cesium indium antimonide (Cs3InSb2) in Immm (temperature: 300) was studied in Boltzmann equation in PET-MAD, on a structure that the potential relaxed and DFT didn't, where its mean lattice thermal conductivity at 300 K by the Boltzmann equation in a learned potential equals 0.26 W/(m K), its lattice thermal conductivity in its best direction at 300 K by the Boltzmann equation in a learned potential equals 0.30 W/(m K), its lattice thermal conductivity in its worst direction at 300 K by the Boltzmann equation in a learned potential equals 0.23 W/(m K), its ratio of the best direction's lattice thermal conductivity to the worst's at 300 K by the Boltzmann equation in a learned potential equals 1.27, its mean lattice thermal conductivity with one isotope of each element at 300 K by the Boltzmann equation in a learned potential equals 0.26 W/(m K) and its mean width of the phonons, as a share of their frequency, at 300 K by the Boltzmann equation in a learned potential equals 5.90 %.
Within Boltzmann equation in PET-MAD, on a structure that the potential relaxed and DFT didn't, GaIrTeO6 in P4_2nm (temperature: 300) is found to have a mean lattice thermal conductivity at 300 K by the Boltzmann equation in a learned potential of 16.22 W/(m K), a lattice thermal conductivity in its best direction at 300 K by the Boltzmann equation in a learned potential of 17.93 W/(m K), a lattice thermal conductivity in its worst direction at 300 K by the Boltzmann equation in a learned potential of 15.36 W/(m K), a ratio of the best direction's lattice thermal conductivity to the worst's at 300 K by the Boltzmann equation in a learned potential of 1.17, a mean lattice thermal conductivity with one isotope of each element at 300 K by the Boltzmann equation in a learned potential of 16.38 W/(m K) and a mean width of the phonons, as a share of their frequency, at 300 K by the Boltzmann equation in a learned potential of 1.24 %.